When monoclinic Cd3Ga3Sb3SeS2 (Cm) is calculated with mBEEF, the electron band mass is 0.07 m_0.
We ran DFT-PBEsol on orthorhombic PtSnS (Pca2_1) and found that its electron band mass is 0.21 m_0.